Task: estimate the r2SCAN+U+rVV10 result for TlCrBr3 (space group Pm-3m).
Answer: local magnetic moment on Cr 3.66 Bohr magnetons

Task: estimate the r2SCAN+U shifted to the HSE06 gap result for Ca6Co3ScO12 (space group C2, No. 5).
Answer: optical absorption edge at 1 μm⁻¹ (direct transitions only) 2.77 eV, calculated absorption threshold measured from the band-gap energy 0.02 eV, optical absorption edge at 10 μm⁻¹ (direct transitions only) 3.60 eV, optical absorption coefficient for vertical transitions at a wavelength of 589 nm 0.00 per μm and ideal solar cell efficiency η (thickness L = 0.5 μm, direct absorption) 7.4 %

Task: estimate the HSE06 result for CsTeSe3 (space group P2_1/c, No. 14).
Answer: calculated E_g^dir 1.62 eV, calculated band gap with SOC 1.27 eV and calculated SOC-corrected minimum direct gap 1.48 eV

Task: estimate the r²SCAN result for TbIrIn (space group P-62m, No. 189).
Answer: unscreened free-carrier plasma energy ħω_p 3.25 eV, minimum unscreened plasma energy over polarizations 2.65 eV, lowest plasmon energy 13.87 eV, localized surface plasmon resonance quality factor −ε_1/ε_2 at 633 nm 0.05, solar absorptivity of the opaque material 42 % and visible transmittance T_vis at a film thickness of 10 nm 29 %

Task: estimate the r2SCAN+rVV10 result for Rb3I2Br (space group Immm, No. 71).
Answer: E(VB) − E(VB−1) 0.00 eV

Q: What does r²SCAN give for Ti5Sn2N3 (space group R-3m, No. 166)?
A: The average QTAIM charge of Ti is 1.51 e, the average QTAIM charge of Sn is -0.93 e and the average QTAIM charge of N is -1.90 e.

Task: estimate the r²SCAN result for IrPdZnGa (space group P4mm, No. 99).
Answer: interband part of Im ε(ω) at a photon energy of 0.5 eV 24, interband part of Im ε(ω) at a photon energy of 0.75 eV 16, interband part of Im ε(ω) at a photon energy of 1 eV 18, interband part of Im ε(ω) at a photon energy of 1.25 eV 21, interband part of Im ε(ω) at a photon energy of 1.5 eV 20 and interband part of Im ε(ω) at a photon energy of 2 eV 15

Q: What does r2SCAN+rVV10 shifted to the HSE06 gap give for KAgSc2Br8 (space group P2/m, No. 10)?
A: The zero-frequency electronic refractive index is 1.95, the electronic dielectric constant is 3.82, the refractive index n (λ = 589 nm) is 2.03, the zero-frequency electronic birefringence Δn(0) is 0.147, the birefringence at 589 nm is 0.182 and the V-number is 17.